Computed values

formula; symmetry; theory; result
HfTaMo; Amm2; r2SCAN; "electrons per atom (filled shells, Hf 5d) 2.9; band centre from the Fermi level (filled shells, Hf 5d) -1.40 eV; electrons per atom (filled shells, Ta 5d) 4.0; band centre from the Fermi level (filled shells, Ta 5d) -1.75 eV; electrons per atom (filled shells, Mo 4d) 5.3; band centre from the Fermi level (filled shells, Mo 4d) -2.01 eV"
Ni7SbP2; I4/mmm; r2SCAN; "electrons per atom (filled shells, P 3p) 3.9; band centre from the Fermi level (filled shells, P 3p) -5.83 eV"
EuGdAl3O7; P21; r2SCAN; "electrons per atom (filled shells, Eu 5d) 0.8; band centre from the valence band top (filled shells, Eu 5d) -6.42 eV; electrons per atom (filled shells, Eu 4f) 6.9; band centre from the valence band top (filled shells, Eu 4f) -0.08 eV; electrons per atom (filled shells, Gd 5d) 1.1; band centre from the valence band top (filled shells, Gd 5d) -6.71 eV"
TaMoZn4; F-43m; r2SCAN; "electrons per atom (filled shells, Ta 5d) 4.5; band centre from the Fermi level (filled shells, Ta 5d) -1.99 eV; electrons per atom (filled shells, Mo 4d) 5.8; band centre from the Fermi level (filled shells, Mo 4d) -1.73 eV; electrons per atom (filled shells, Zn 3d) 9.9; band centre from the Fermi level (filled shells, Zn 3d) -7.62 eV"
La2CeNiPt2Sn3; Amm2; r2SCAN; "electrons per atom (filled shells, La 5d) 2.2; band centre from the Fermi level (filled shells, La 5d) -2.85 eV; electrons per atom (filled shells, La 4f) 0.2; band centre from the Fermi level (filled shells, La 4f) -2.18 eV; electrons per atom (filled shells, Ce 5d) 2.2; band centre from the Fermi level (filled shells, Ce 5d) -2.91 eV"
Ta2WMo; Fm-3m; r2SCAN; "electrons per atom (filled shells, Ta 5d) 3.9; band centre from the Fermi level (filled shells, Ta 5d) -2.06 eV; electrons per atom (filled shells, W 5d) 5.0; band centre from the Fermi level (filled shells, W 5d) -1.96 eV; electrons per atom (filled shells, Mo 4d) 5.3; band centre from the Fermi level (filled shells, Mo 4d) -1.99 eV"
LaMg3Pd2; C2/m; r2SCAN; "electrons per atom (filled shells, La 5d) 2.2; band centre from the Fermi level (filled shells, La 5d) -2.04 eV; electrons per atom (filled shells, La 4f) 0.2; band centre from the Fermi level (filled shells, La 4f) -1.94 eV; electrons per atom (filled shells, Pd 4d) 9.5; band centre from the Fermi level (filled shells, Pd 4d) -3.34 eV"
RhPt3Ge4; Pm; r2SCAN; "electrons per atom (filled shells, Rh 4d) 8.4; band centre from the Fermi level (filled shells, Rh 4d) -3.09 eV; electrons per atom (filled shells, Pt 5d) 8.9; band centre from the Fermi level (filled shells, Pt 5d) -4.28 eV; electrons per atom (filled shells, Ge 4s) 1.5; band centre from the Fermi level (filled shells, Ge 4s) -9.44 eV"
Li3UO4; I4/mmm; r²SCAN+U; "electrons per atom (filled shells, U 6d) 1.7; band centre from the valence band top (filled shells, U 6d) -4.44 eV; electrons per atom (filled shells, U 5f) 2.6; band centre from the valence band top (filled shells, U 5f) -1.69 eV; electrons per atom (filled shells, O 2p) 4.8; band centre from the valence band top (filled shells, O 2p) -3.28 eV"
Zr2TiNiPd3As4; Pm; r2SCAN; "electrons per atom (filled shells, Pd 4d) 9.2; band centre from the Fermi level (filled shells, Pd 4d) -3.89 eV; electrons per atom (filled shells, As 4s) 1.6; band centre from the Fermi level (filled shells, As 4s) -12.04 eV; electrons per atom (filled shells, As 4p) 3.8; band centre from the Fermi level (filled shells, As 4p) -4.13 eV"
Na4IrO4; I4/m; r2SCAN; "electrons per atom (filled shells, Ir 5d) 6.7; band centre from the valence band top (filled shells, Ir 5d) -3.90 eV; electrons per atom (filled shells, O 2p) 5.1; band centre from the valence band top (filled shells, O 2p) -3.03 eV"
SrCaRhCu; Amm2; r2SCAN; "electrons per atom (filled shells, Rh 4d) 9.0; band centre from the Fermi level (filled shells, Rh 4d) -1.57 eV; electrons per atom (filled shells, Cu 3d) 9.8; band centre from the Fermi level (filled shells, Cu 3d) -2.88 eV"